Computed values

DFT (r2SCAN) gives the (110) surface of Nb2Rh2GaSb (I-42d) (ending in Nb2Rh2GaSb over Nb2Rh2GaSb, from the bulk band edges) an electron affinity of 3.89 eV.
r2SCAN with HSE06 band edges gives a Fe-on-Ni substitution in NiCuSbS3 (P212121) (remark: further charges may be stable) a zero phonon line (electron capture at charge +1) of 0.77 eV, a relaxation energy (electron capture at charge +1) of 0.10 eV, an emission peak if radiative (electron capture at charge +1) of 0.67 eV and an emission width at 300 K (electron capture at charge +1) of 0.17 eV.